DFT-HSE06 run on Cl on O's site in amorphous InGaZnO4 of low density (4.75 g/cm³), at an O site originally bonded to Ga at 1.82 Å, In at 2.06 Å, In at 2.11 Å (remark: a learned potential made the glass; not checked against measurements; one site in one model; a lower form of another sort isn't counted) finished: reaction energy of filling the O vacancy (negative if favourable) (from ½Cl2, charge 0 when empty and +1 when filled, Fermi level at the conduction band minimum) = -1.11 eV, reaction energy of filling the O vacancy (negative if favourable) (from ½Cl2, charge +2 when empty and +1 when filled, Fermi level at the conduction band minimum) = -1.66 eV
DFT (LDA) run on perovskite LaScO3, (110) film at 0% biaxial strain, space group P-1, pseudocubic axes a ≤ b (remark: the same calculation in PBEsol on the r2SCAN+rVV10 structure missed its lab check) finished: optical permittivity along a = 5.00, optical permittivity along b = 5.16, optical permittivity along c = 5.16
rev-vdW-DF2 on r2SCAN+rVV10 geometries run on organosilicate glass (SiCOH) with CH2 as a quarter of its bridges (modelled as Si32C16O48H32), one triplet O2 molecule, at one cell's lowest site, centred 3.05 Å from the nearest atom of the undisturbed glass, closest contact O to H 2.65 Å (remark: not checked against measurements; the glass is a bond-switching model; the search can miss sites where the gas takes an electron or reacts) finished: solution energy (from the free gas, negative if bound) = -0.25 eV
RPBE//rev-vdW-DF2 run on elementary step AlH3Br* + * → AlH3* + Br* on Mo(110) (remark: this method puts whole depositions too far uphill; a bond is so stretched that an adsorbate may be little more than its pieces) finished: reaction energy (each species adsorbed separately) = -0.36 eV